Compound  Symmetry  System  Functional  Remark  Total energy with respect to the P3-ordered phase [meV atom⁻¹]
ZrTiSi₂O₈  P321, No. 150  P321-type order, 0% pairs of dissimilar atoms  PBEsol  doubtful: it includes the strain energy of another functional's geometry  4.342